DFT results

With RPBE//rev-vdW-DF2, we obtain for AlHI2* → AlI2* + H* on Al/Ni-terminated NiAl(110) an activation barrier from the adsorbed reactant of 0.06 eV and an energy of the transition state relative to the gas-phase reactant of -1.20 eV.
With RPBE//rev-vdW-DF2, we obtain for SiF2_ads → SiF_ads + F_ads on silicon-terminated NiSi2(111) an activation barrier from the adsorbed reactant of 0.71 eV and an energy of the transition state relative to the gas-phase reactant of -0.38 eV.
Calculations on H2O* → OH* + H* on Al/Rh-terminated RhAl(110) with RPBE//rev-vdW-DF2 yield an activation barrier from the adsorbed reactant of 0.62 eV and an energy of the transition state relative to the gas-phase reactant of 0.45 eV.
Calculations on the reaction SiBr3N(CH3)2* → SiBr2N(CH3)2* + Br* on Si-terminated TiSi(210) (axes b < c < a) with rev-vdW-DF2 (remark: this method missed its lab check; the saddle is mainly another motion than the bond's breaking) yield an activation barrier from the adsorbed reactant of 0.26 eV and an energy of the transition state relative to the gas-phase reactant of -0.77 eV.
With RPBE//rev-vdW-DF2, we obtain for the reaction Ru(cyclo[CCHCHCHCH])(Cp)* → Ru(Cp)* + cyclo[CCHCHCHCH]* on Ru/Si-terminated CsCl-type RuSi(110) (remark: the saddle has no imaginary mode on a rigid slab; the barrier may be too low, as DFT didn't follow the whole path) an activation barrier from the adsorbed reactant of 0.97 eV.
With r2SCAN+rVV10//rev-vdW-DF2, we obtain for CH3C* dissociation into CH3* and C* on the Si-terminated Mo5Si3(110) surface (remark: the same calculation in rev-vdW-DF2 missed its lab check) an activation barrier from the adsorbed reactant of 2.36 eV.
Calculations on the reaction AlCpCl* → Al(Cp)* + Cl* on Al-terminated RuAl(100) with rev-vdW-DF2 (remark: this method missed its lab check; the top lies below the separated reactants or products) yield an activation barrier from the adsorbed reactant of 0.29 eV.
Calculations on the reaction Al(Me-amd)* → Al* + Me-amd* on Rh(111) (Me-amd: N,N'-dimethylacetamidinate) with r2SCAN+rVV10//rev-vdW-DF2 (remark: the same calculation in rev-vdW-DF2 missed its lab check; the slab's lower magnetic state isn't used) yield an activation barrier from the adsorbed reactant of 0.75 eV.
Calculations on the reaction CH3CHCH3* → CH3CHCH2* + H* on Al-terminated Al3Ti(110) with RPBE//rev-vdW-DF2 yield an activation barrier from the adsorbed reactant of 1.41 eV.
With r2SCAN+rVV10//rev-vdW-DF2, we obtain for CCHCH2CCCHCHC(ads) → CCH2CHC(ads) + CCHCHC(ads) on Ir(111) (remark: the same calculation in rev-vdW-DF2 missed its lab check) an activation barrier from the adsorbed reactant of 1.60 eV.
With optB88-vdW//rev-vdW-DF2, we obtain for MoO(OH)_ads → MoO2_ads + H_ads on silicon-terminated Mo3Si(110) (remark: the same calculation in rev-vdW-DF2 missed its lab check) an activation barrier from the adsorbed reactant of 0.97 eV.
With r2SCAN+rVV10//rev-vdW-DF2, we obtain for CH2OH* → HCHO* + H* on Co/Si-terminated CoSi2(110) (remark: the same calculation in rev-vdW-DF2 missed its lab check) an activation barrier from the adsorbed reactant of 0.41 eV.
With r2SCAN+rVV10//rev-vdW-DF2, we obtain for CH3CH2OH* dissociation to CH2CH2OH* and H* on the PhEt-covered Ru(0001) surface (1.3 PhEt/nm²) (1.59 nm² cell, PhEt: ethylbenzene) (remark: the same calculation in rev-vdW-DF2 missed its lab check on clean surfaces' barriers) an activation barrier from the adsorbed reactant of 0.78 eV and a reverse activation barrier from the separately adsorbed products of 0.98 eV.
Calculations on the surface reaction Al(acac)I2(ads) → AlI2(ads) + acac(ads) on Al3Sc(111) with Al/Sc termination (acac: acetylacetonate) with r2SCAN+rVV10//rev-vdW-DF2 (remark: the same calculation in rev-vdW-DF2 missed its lab check) yield an activation barrier from the adsorbed reactant of 0.85 eV and an energy of the transition state relative to the gas-phase reactant of -1.44 eV.
With RPBE//rev-vdW-DF2, we obtain for the reaction Mo((CH3)3CN)2(N(CH3)2)* → Mo((CH3)3CN)2* + N(CH3)2* on Mo(110) an activation barrier from the adsorbed reactant of 0.41 eV.
With r2SCAN+rVV10//rev-vdW-DF2, we obtain for the elementary step SiCl2N(CH3)2* → SiClN(CH3)2* + Cl* over the silicon-terminated (021) facet of C49-phase TiSi2 (axis convention a < c < b) (remark: the same calculation in rev-vdW-DF2 missed its lab check; the barrier may be too low, as DFT didn't follow the whole path) an activation barrier from the adsorbed reactant of 0.10 eV.
Calculations on the reaction CN* → C* + N* on Co(0001) with rev-vdW-DF2 (remark: this method missed its lab check) yield an activation barrier from the adsorbed reactant of 1.84 eV.
With RPBE//rev-vdW-DF2, we obtain for the reaction Me-amd* → CH3NC(CH2)NCH3* + H* on Si-terminated IrSi(011) (axes b < a < c) (Me-amd: N,N'-dimethylacetamidinate) an activation barrier from the adsorbed reactant of 1.56 eV.
Calculations on the reaction CH3NH* → CH2NH* + H* on Al/Ir-terminated IrAl(110) with RPBE//rev-vdW-DF2 yield an activation barrier from the adsorbed reactant of 0.79 eV.
With optB88-vdW//rev-vdW-DF2, we obtain for dissociation of adsorbed SiH2Cl2 into adsorbed SiHCl2 and an adsorbed H atom on Ni-terminated δ-Ni2Si(100) (axes b < a < c) (remark: the same calculation in rev-vdW-DF2 missed its lab check; it probably has a faster way to split) an activation barrier from the adsorbed reactant of 0.08 eV and an energy of the transition state relative to the gas-phase reactant of -1.64 eV.
Calculations on SiCl4* dissociation into SiCl3* and Cl* on the Si-terminated (112) surface of tetragonal MoSi2 with 7.3 preadsorbed N atoms per nm² (simulation cell of 1.24 nm² in the surface plane) with r2SCAN+rVV10//rev-vdW-DF2 (remark: the same calculation in rev-vdW-DF2 missed its lab check on clean surfaces' barriers; the surface itself rearranges; the layer has a lower arrangement that the search missed; may include a further rebuilding of the surface) yield an activation barrier from the adsorbed reactant of 0.94 eV.
Calculations on the reaction CH2* → CH* + H* on Si-terminated tetragonal WSi2(112) with r2SCAN+rVV10//rev-vdW-DF2 (remark: the same calculation in rev-vdW-DF2 missed its lab check; the surface itself rearranges) yield an activation barrier from the adsorbed reactant of 0.85 eV.
Calculations on the surface reaction CH3NCH* → CH3NC* + H* on the Al-terminated γ-TiAl(110) surface with rev-vdW-DF2 (remark: this method missed its lab check) yield an activation barrier from the adsorbed reactant of 0.25 eV.
Calculations on the reaction Ni(dmap)* → Ni* + dmap* on Ni/Si-terminated NiSi(111) (dmap: 1-dimethylamino-2-propoxide) with optB88-vdW//rev-vdW-DF2 (remark: the same calculation in rev-vdW-DF2 missed its lab check) yield an activation barrier from the adsorbed reactant of 1.07 eV.
Calculations on the reaction AlHBr* → AlBr* + H* on Al-terminated Al3Ta(110) with r2SCAN+rVV10//rev-vdW-DF2 (remark: the same calculation in rev-vdW-DF2 missed its lab check; the top lies below the separated reactants or products) yield an activation barrier from the adsorbed reactant of 0.51 eV.
With RPBE//rev-vdW-DF2, we obtain for the reaction NiO(dmap)* → Ni(dmap)* + O* on Ni(111) (dmap: 1-dimethylamino-2-propoxide) an activation barrier from the adsorbed reactant of 0.22 eV.
With RPBE//rev-vdW-DF2, we obtain for SiI3N(CH3)2_ads → SiI2N(CH3)2_ads + I_ads on silicon-terminated NbSi2(10-12) (remark: further bonds break past the saddle; the reactant is unbound in this method, so this means little) an activation barrier from the adsorbed reactant of 0.11 eV.
With r2SCAN+rVV10//rev-vdW-DF2, we obtain for the decomposition of adsorbed SiHOC(CH3)(CHC(CH3)(O)) to adsorbed SiOC(CH3)(CHC(CH3)(O)) and an adsorbed hydrogen atom on the silicon-terminated (011) surface of RhSi in the MnP structure (indexed with b < a < c) (remark: the same calculation in rev-vdW-DF2 missed its lab check) an activation barrier from the adsorbed reactant of 0.96 eV.
Calculations on Mo(NH3)(CO)5* → Mo(NH3)(CO)4* + CO* on the Mo/N-terminated β-Mo2N(001) surface with rev-vdW-DF2 (remark: this method missed its lab check; an earlier saddle may be higher; the saddle is mainly another motion than the bond's breaking) yield an activation barrier from the adsorbed reactant of 0.49 eV.
Calculations on the reaction TaCp2* → Ta(cyclo[CCHCHCHCH])(Cp)* + H* on Si-terminated TaSi2(10-12) with rev-vdW-DF2 (remark: this method missed its lab check; the surface itself rearranges) yield an activation barrier from the adsorbed reactant of 0.35 eV.